formula & space group & theory & result \\
\hline
Ca1 O12 Pt2 Sr7 & R32, No. 155 & r2SCAN shifted to the HSE06 gap & refractive index at long wavelengths 2.02; electronic permittivity 4.10; refractive index at 589 nm 2.07; birefringence at long wavelengths 0.044; birefringence at 589 nm 0.048; Abbe number 28 \\
Br4 Cl2 Cs2 Ti1 & C2/m, No. 12 & r2SCAN+rVV10 shifted to the HSE06 gap & refractive index at long wavelengths 2.00; electronic permittivity 4.01; refractive index at 589 nm 2.15; birefringence at long wavelengths 0.079; birefringence at 589 nm 0.134; Abbe number 6.5 \\
Be1 Cl3 Na1 & P-1, No. 2 & r2SCAN+rVV10 shifted to the HSE06 gap & refractive index at long wavelengths 1.61; electronic permittivity 2.61; refractive index at 589 nm 1.63; birefringence at long wavelengths 0.019; birefringence at 589 nm 0.020; Abbe number 54 \\
Bi1 Ca2 Mn1 O6 & P2₁/m, No. 11 & r2SCAN+U shifted to the HSE06 gap & refractive index at long wavelengths 2.30; electronic permittivity 5.30; refractive index at 589 nm 2.68; birefringence at long wavelengths 0.175; birefringence at 589 nm 0.646; onset of direct absorption at 1 per μm 1.99 eV \\